Compound	Symmetry	Case	Method	Remark	Result
Zr6PtGe2	P31m	neutral Pt interstitial, 27-atom cell	DFT-PBEsol	-	density of states within about 0.4 eV of the Fermi energy 0.879 states/eV per atom
Hf4Nb2TiC7	Imm2	substitutional N impurity at the C site (site 3 of 7), 1 in 14	DFT-PBEsol	-	density of states within about 0.4 eV of the Fermi energy 0.255 states/eV per atom
Nb2WSe2Te4	P3m1	neutral W-on-Te antisite (site 4 of 4), 36-atom cell	DFT-r2SCAN	-	density of states within about 0.4 eV of the Fermi energy 0.460 states/eV per atom
Zr2CuAs4	P-4m2	neutral Cu vacancy, 28-atom cell	DFT-PBEsol	-	density of states within about 0.4 eV of the Fermi energy 0.269 states/eV per atom
Sc3HfAl8	Cm	neutral vacant Sc site (next to 12 Al, 1 Hf and 3 Sc), 36-atom cell	DFT-HSE06	-	density of states within about 0.4 eV of the Fermi energy 0.386 states/eV per atom
Y3Sc3RuBi2	P31m	-	DFT-r2SCAN	-	density of states within about 0.4 eV of the Fermi energy 0.865 states/eV per atom
Li2NiIn	F-43m	Co substituting for Ni, 25% Co	DFT (LDA)	-	density of states within about 0.4 eV of the Fermi energy 0.489 states/eV per atom; spin polarization near the Fermi level -3.91 %; total spin magnetic moment of the cell 0.435 μB; highest spin moment of any atom 0.522 μB
Ir3Co	C2/m	Pt substituting for Ir (next to 3 Co and 9 Ir), 1 in 27	DFT-PBEsol	-	density of states within about 0.4 eV of the Fermi energy 1.065 states/eV per atom; spin polarization near the Fermi level -12.42 %; total spin magnetic moment of the cell 13.92 μB; highest spin moment of any atom 1.562 μB
SrRhGeSi2	I4mm	substitutional Ga impurity at the Si site, 1 in 10	DFT-HSE06	-	density of states within about 0.4 eV of the Fermi energy 0.301 states/eV per atom
RuPd7	Fm-3m	neutral vacant Pd site (next to 12 Pd), 32-atom cell	HLE17	-	density of states within about 0.4 eV of the Fermi energy 1.619 states/eV per atom
Ge2MnTe4	R-3m	Fe substituting for Mn, 1 in 4	rVV10	doubtful	density of states within about 0.4 eV of the Fermi energy 0.478 states/eV per atom; spin polarization near the Fermi level 15.07 %; total spin magnetic moment of the cell 7.985 μB; highest spin moment of any atom 3.355 μB
ZrCu6Ga6	Immm	substitutional Mn impurity at the Cu site (site 1 of 2), 8.33% Mn	DFT-PBEsol	-	density of states within about 0.4 eV of the Fermi energy 0.336 states/eV per atom; spin polarization near the Fermi level -9.36 %; total spin magnetic moment of the cell 2.987 μB; highest spin moment of any atom 2.680 μB
Sc8C3Se3O	R-3m	-	BEEF-vdW	-	density of states within about 0.4 eV of the Fermi energy 0.401 states/eV per atom
V3Mo2Al	P4/mmm	-	r²SCAN-L	-	density of states within about 0.4 eV of the Fermi energy 0.870 states/eV per atom
Zr6AuSn2	P31m	neutral Sn interstitial, 27-atom cell	DFT-HSE06	-	density of states within about 0.4 eV of the Fermi energy 0.531 states/eV per atom
Ti4GeN3	P63/mmc	substitutional In impurity at the Ge site, 25% In	DFT (LDA)	-	density of states within about 0.4 eV of the Fermi energy 0.430 states/eV per atom
LaGaAl3	I4mm	neutral La antisite on the Al site (4-fold site), 45-atom cell	OFR2	-	density of states within about 0.4 eV of the Fermi energy 0.472 states/eV per atom
IrRhZnAl	F-43m	substitutional Pt impurity at the Rh site, 1 in 8	DFT-r2SCAN	-	density of states within about 0.4 eV of the Fermi energy 0.247 states/eV per atom
W3MoSi2C6	P3m1	neutral W vacancy (site 2 of 3), 48-atom cell	v2-sregTM	-	density of states within about 0.4 eV of the Fermi energy 0.411 states/eV per atom
T′-La2CuO4	I4/mmm	-	N12	-	density of states within about 0.4 eV of the Fermi energy 0.276 states/eV per atom
Sc3IrO7	C2221	-	DFT (LDA)	not the ground state	density of states within about 0.4 eV of the Fermi energy 0.462 states/eV per atom; spin polarization near the Fermi level -11.47 %; highest spin moment of any atom 0.745 μB
Pd5Ag	P4/mmm	-	DFT-HSE06	-	density of states within about 0.4 eV of the Fermi energy 0.966 states/eV per atom
W3Mo5	Pmm2	substitutional Cr impurity at the Mo site (site 4 of 5), 5% Cr	DFT-HSE06	-	density of states within about 0.4 eV of the Fermi energy 0.397 states/eV per atom
half-Heusler MgNiSb	-	-	DFT-PBEsol	-	density of states within about 0.4 eV of the Fermi energy 0.473 states/eV per atom
Nb2WMo8	C2/m	-	r²SCAN+rVV10	-	density of states within about 0.4 eV of the Fermi energy 0.493 states/eV per atom
YSc2AlC	P4/mmm	neutral Al interstitial, 30-atom cell	DFT-PBEsol	-	density of states within about 0.4 eV of the Fermi energy 0.436 states/eV per atom
Sr7In3O2	P2/m	-	optB86b-vdW	-	density of states within about 0.4 eV of the Fermi energy 0.481 states/eV per atom
TaWCo9Cu	R3m	Ti substituting for Ta, 1 in 4	DFT-PBEsol	-	density of states within about 0.4 eV of the Fermi energy 1.083 states/eV per atom; spin polarization near the Fermi level -44.32 %; total spin magnetic moment of the cell 33.59 μB; highest spin moment of any atom 1.351 μB
ScCu5	F-43m	substitutional Mg impurity at the Sc site, 25% Mg	LDA (VWN)	-	density of states within about 0.4 eV of the Fermi energy 0.492 states/eV per atom
HfPd5In4	P4/mmm	neutral vacant In site (next to 6 In and 8 Pd), 40-atom cell	MS1	-	density of states within about 0.4 eV of the Fermi energy 0.412 states/eV per atom
Nb2Mn3Pt	R-3m	Zn substituting for Pt, 1 in 4	DFT-HSE06	-	density of states within about 0.4 eV of the Fermi energy 0.629 states/eV per atom
Ba8Pt5	Amm2	neutral vacant Ba site (9-fold site), 26-atom cell	DFT-PBEsol	-	density of states within about 0.4 eV of the Fermi energy 0.580 states/eV per atom